BaSr2MgSi2O8 in P-3m1, interstitial H, in the growth that favours it most by r2SCAN with HSE06 band edges => formation energy (EF = Eg/2) 1.15 eV